First-principles data

| crystal | functional | remark | result |
|---|---|---|---|
| Fm-3m Co2FeAl(110) on Imma SiB3(110) | r2SCAN+rVV10 | this method failed a lab check: work of separation | work of separation 3.08 J/m² |
| BaSiF<sub>6</sub>(10-10) on polar orthorhombic ZrO<sub>2</sub>(100) | r2SCAN+rVV10 | - | work of separation 0.60 J/m²; shortest distance across 2.38 Å; interface dipole -0.47 eV |